First-principles data

HSE06 with r²SCAN's spin-orbit shift run on monolayer MoxW1−xSe2 (x = 0.5) stacked on monolayer PtTe2 finished: theoretical band gap Eg of the bottom layer = 0.646 eV, theoretical band gap Eg of the top layer = 1.76 eV
HSE06 with r²SCAN's spin-orbit shift run on SiH on MoTeS finished: theoretical band gap Eg of the bottom layer = 1.49 eV, theoretical band gap Eg of the top layer = 2.91 eV
HSE06 with r²SCAN's spin-orbit shift run on monolayer MoTeS stacked on monolayer MoTe2 finished: theoretical band gap Eg of the bottom layer = 1.37 eV, theoretical band gap Eg of the top layer = 1.49 eV
HSE06 with r²SCAN's spin-orbit shift run on HfS2 on PtS2 finished: theoretical band gap Eg of the bottom layer = 2.62 eV, theoretical band gap Eg of the top layer = 2.01 eV